DFT results

## reactant complex (RC) for the ligand-exchange reaction TiH₂I₂ + AlH₃ → TiH₃I + AlH₂I in the gas phase, singlet state
ωB97X-D3(BJ) results
H-Al Mayer bond order (additional bond between the two reactants): 0.60
total Hirshfeld charge on the first reactant's atoms: -0.18 e